First-principles data

Ca/Zr co-substituted wurtzite GaN with cation-site fractions of 16.7% Ca and 16.7% Zr, (0001) epitaxial film, -2% biaxial strain, alloy modeled by one Ga32Ca8Zr8N48 SQS | r2SCAN+rVV10 (remark: not checked against measurements) | longitudinal wave velocity along the c axis at constant electric displacement: 6.99 km/s
Ca/Sn co-substituted wurtzite AlN with cation-site fractions of 25% Ca and 25% Sn, fully relaxed Al24Ca12Sn12N48 supercell, one special quasi-random structure | r2SCAN+rVV10 | longitudinal wave velocity along the c axis at constant electric displacement: 7.52 km/s
wurtzite ZnS with Cd on 8.33% of the cation sites, stress-free, one quasi-random Zn44Cd4S48 cell | HSE (remark: not checked against measurements) | longitudinal wave velocity along the c axis at constant electric displacement: 5.77 km/s